First-principles data

- low-density a-InGaZnO₄ model with ρ = 5.53 g·cm⁻³, O atom (bonded to 3 In and 1 Ga; 3.15 Å from the defect) at interstitial H (charge +1; as a hydroxyl; nearest metals In at 2.7 Å, In at 2.7 Å, Ga at 2.9 Å, In at 3.6 Å and Ga at 4.0 Å): r2SCAN (remark: not checked against measurements; a learned potential made the glass; without the cell's charged background, about 0.2 eV higher per unit of positive charge; with the core hole its sign may differ) initial-state O 1s core-level binding energy shift relative to the O average in the defect-free film 0.02 eV, initial-state ΔBE(O 1s) vs. the same atom without the defect -0.07 eV